Ru₂Rh₂Co (#160) was studied in MACE-MPA-0 (machine-learned potential), where its energy of formation equals 0.1 eV per atom.